First-principles data

| formula | space group | case | method | remark | result | expt. |
|---|---|---|---|---|---|---|
| Pb$_3$Y$_4$Si$_5$ | No. 5 | - | HSE | - | density of states N(E) averaged over approximately E$_F$ ± 0.4 eV 0.362 states/eV per atom | - |
| ordered CdSe$_{0.625}$S$_{0.125}$Te$_{0.25}$ | No. 22 | - | r²SCAN | - | density of states N(E) averaged over approximately E$_F$ ± 0.4 eV 0.277 states/eV per atom | - |
| NbZr$_2$Hf$_2$S$_{10}$ | No. 156 | - | MGGAC | - | density of states N(E) averaged over approximately E$_F$ ± 0.4 eV 0.182 states/eV per atom | - |
| Cr$_5$MgS$_8$ | No. 216 | - | WC | - | density of states N(E) averaged over approximately E$_F$ ± 0.4 eV 0.311 states/eV per atom; spin polarisation in the vicinity of the Fermi level 96.36 %; largest atomic spin magnetic moment 3.721 μB | - |
| MnPt | No. 123 | uniaxial [100] strain of +0.75% | GGA-PBEsol | doubtful: the run may have ended in a false, metastable or unconverged electronic or spin state | density of states N(E) averaged over approximately E$_F$ ± 0.4 eV 0.625 states/eV per atom; largest atomic spin magnetic moment 3.519 μB | unstrained MnPt (P4/mmm): ordered moment = 4.3 μB (for Mn, neutron diffraction) |
| Hf$_2$Te | No. 12 | +3% biaxial strain parallel to (001), zero out-of-plane strain | HSEsol | - | density of states N(E) averaged over approximately E$_F$ ± 0.4 eV 0.497 states/eV per atom | - |
| Ni$_7$Pt$_2$Pd$_2$ | No. 12 | - | GGA-PBEsol | - | density of states N(E) averaged over approximately E$_F$ ± 0.4 eV 1.496 states/eV per atom; spin polarisation in the vicinity of the Fermi level -52.19 %; largest atomic spin magnetic moment 0.716 μB | - |
| SiSb$_4$Se$_7$ | No. 164 | with the lattice vectors of SiSb$_4$Te$_7$ | vdW-DF3-opt2 | - | density of states N(E) averaged over approximately E$_F$ ± 0.4 eV 0.332 states/eV per atom | - |